{"compound": "BaMg₂As₂", "space_group": "Fddd", "method": "r2SCAN+rVV10 shifted to the HSE06 gap", "calculated absorption onset relative to the band gap [eV]": 0.25, "direct absorption onset at α = 10 μm⁻¹ [eV]": 2.49, "linear absorption coefficient (direct transitions, 589 nm) [per μm]": 2.1, "ideal solar cell efficiency for a 0.5 μm thick absorber with direct absorption only [%]": 23.7}